compound & space group & case & theory & near-Fermi-level density of states (DOS, window half-width ≈ 0.2 eV) [states/eV per atom] & total energy per atom referenced to zero strain [meV atom⁻¹] & τ$_{shear}$ [GPa] \\
\hline
MoTa₂CN₂ & Amm2 & [001]–[100] shear strain: +1.2% & r2SCAN & 0.166 & 0.916 & 2.138 \\